First-principles data

When the reaction Si-C + HF → Si-F + H-C of one molecule with one Si-C bond in amorphous SiCN:H with a hydrogen content of 21 at.% (simulation cell Si<sub>46</sub>N<sub>32</sub>C<sub>26</sub>H<sub>28</sub>) (local environment of one typical 1.91 Å bond: 2 N and 2 C around the attacked Si, 4 Si around the leaving C, whose remaining bonds make 98°, 118° and 137° with that bond) is calculated with r²SCAN on r²SCAN+rVV10 geometries (remark: not checked against measurements; the glass is a bond-switching model; this glass's gap and easiest reactions may be those of defects), the encounter complex energy relative to the infinitely separated molecule and glass is 0.37 eV. When the reaction Si-CH3 + H2 → Si-H + CH4 of one molecule with one Si-CH3 bond in amorphous SiCN:H with a hydrogen content of 39 at.% (simulation cell Si<sub>36</sub>N<sub>22</sub>C<sub>28</sub>H<sub>54</sub>) (scissile bond of 1.86 Å chosen to give a low-energy transition structure, attacked Si center bearing 3 N and 1 C, departing C bearing 3 H and 1 Si, angled 109°, 112° and 113° from that bond) is calculated with rev-vdW-DF2 on r²SCAN+rVV10 geometries (remark: not checked against measurements; the glass is a bond-switching model), the encounter complex energy relative to the infinitely separated molecule and glass is -0.13 eV. When the reaction Si-O + H2 → Si-H + H-O of one molecule with one Si-O bond in amorphous SiOCN with 11% H (modelled as Si40O40N18C10H14) (at one 1.67 Å bond picked for a low transition state, with the attacked Si bonded to 3 O and 1 C, and the leaving O to 2 Si at an angle of 158° to the bond) is calculated with r²SCAN on r²SCAN+rVV10 geometries (remark: not checked against measurements; the glass is a bond-switching model), the encounter complex energy relative to the infinitely separated molecule and glass is -0.03 eV. We ran r²SCAN on r²SCAN+rVV10 geometries on the reaction Si-O + HBr → Si-Br + H-O of one molecule with one Si-O bond in organosilicate glass (SiCOH) with two methyl groups to three Si (modelled as Si27C18O45H54) (at one 1.61 Å bond picked as typical, with the attacked Si bonded to 4 O, and the leaving O to 2 Si at an angle of 145° to the bond) (remark: not checked against measurements; the glass is a bond-switching model) and found that its encounter complex energy relative to the infinitely separated molecule and glass is -0.20 eV. When the reaction Mg-O + H2O → Mg-OH + H-O of one molecule with one Mg-O bond in amorphous MgSiO3 (at one 1.99 Å bond picked as typical, with the attacked Mg bonded to 5 O, and the leaving O to 1 Si and 2 Mg at angles of 121° and 145° to the bond) is calculated with r²SCAN+rVV10 (remark: not checked against measurements; a learned potential made the glass; other bonds change too; the search is unsure in glasses with a metal), the encounter complex energy relative to the infinitely separated molecule and glass is -0.45 eV. When the reaction Ti-O + H2 → Ti-H + H-O of one molecule with one Ti-O bond in TiO<sub>2</sub> glass (single typical site: bond length 1.92 Å, Ti under attack with 6 O neighbors, departing O with 3 Ti neighbors and angles to the bond of 97° and 155°) is calculated with r²SCAN on r²SCAN+rVV10 geometries (remark: not checked against measurements; a learned potential made the glass; other bonds change too; the search is unsure in glasses with a metal), the encounter complex energy relative to the infinitely separated molecule and glass is 0.81 eV. When the reaction Zr-O + H2 → Zr-H + H-O of one molecule with one Zr-O bond in ZrO<sub>2</sub> glass (one 2.16 Å bond screened for low product energy, nearest neighbours 6 O for the attacked Zr and 3 Zr for the leaving O, whose remaining bonds lie 101° and 102° from this one) is calculated with r²SCAN+rVV10 (remark: not checked against measurements; a learned potential made the glass; other bonds change too; the search is unsure in glasses with a metal; includes a lasting rearrangement of the glass), the encounter complex energy relative to the infinitely separated molecule and glass is 1.07 eV. When the reaction Si-H + H2O → Si-OH + H2 of one molecule with one Si-H bond in hydrogenated amorphous silicon carbide (SiC:H) with 42% H (modelled as Si40C44H60) (at one 1.49 Å bond picked for a low transition state, with the attacked Si bonded to H at 1.49, C at 1.86, C at 1.90 and C at 1.92 Å, and the leaving H to 1 Si) is calculated with r²SCAN+rVV10 (remark: not checked against measurements; the glass is a bond-switching model), the encounter complex energy relative to the infinitely separated molecule and glass is -0.43 eV. When the reaction Ta-O + HF → Ta-F + H-O of one molecule with one Ta-O bond in Ta<sub>2</sub>O<sub>5</sub> glass (attack on the Ta of an TaO5 unit at one 2.06 Å bond chosen for a low saddle point, leaving O shared by 2 Ta with a bridging angle of 139°) is calculated with r²SCAN on r²SCAN+rVV10 geometries (remark: not checked against measurements; a learned potential made the glass; other bonds change too; the search is unsure in glasses with a metal), the encounter complex energy relative to the infinitely separated molecule and glass is -0.22 eV. We ran r²SCAN on r²SCAN+rVV10 geometries on the reaction Si-N + H2O → Si-OH + H-N of one molecule with one Si-N bond in hydrogenated amorphous silicon nitride (SiN:H) with 20% H (modelled as Si44N62H26) (at one 1.8 Å bond picked as typical, with the attacked Si bonded to 4 N, and the leaving N to 3 Si at angles of 113° and 140° to the bond) (remark: not checked against measurements; the glass is a bond-switching model; includes a lasting rearrangement of the glass) and found that its encounter complex energy relative to the infinitely separated molecule and glass is -0.07 eV. When the reaction Si-O + HF → Si-F + H-O of one molecule with one Si-O bond in amorphous organosilicate dielectric (SiCOH) averaging 0.33 methyl groups per silicon atom (simulated as Si<sub>30</sub>C<sub>10</sub>O<sub>55</sub>H<sub>30</sub>) (one site selected for low final-state energy, d(Si–O) = 1.63 Å, ∠Si–O–Si = 151°, attacked Si with 3 O and 1 C neighbors, leaving O with 2 Si) is calculated with r²SCAN on r²SCAN+rVV10 geometries (remark: not checked against measurements; the glass is a bond-switching model), the encounter complex energy relative to the infinitely separated molecule and glass is 0.00 eV. When the reaction Si-O + HCl → Si-Cl + H-O of one molecule with one Si-O bond in Si<sub>32</sub>P<sub>4</sub>O<sub>74</sub> model of phosphosilicate glass with one phosphorus atom per eight silicon atoms (site selected for a low-lying product state, Si–O distance 1.63 Å, first shell of 4 O for the attacked Si and 2 Si for the leaving O, Si–O–Si = 137°) is calculated with r²SCAN+rVV10 (remark: not checked against measurements; the glass is a bond-switching model; the starting state may be no true minimum), the encounter complex energy relative to the infinitely separated molecule and glass is -0.41 eV.